r2SCAN meta-GGA predicts that Ga$_{7}$AlP$_{8}$ (F$\bar{4}$3m, cubic) has a Ga RMS displacement per axis at 298 K of 0.083 Å, an Al RMS displacement per axis at 298 K of 0.083 Å and a P RMS displacement per axis at 298 K of 0.079 Å.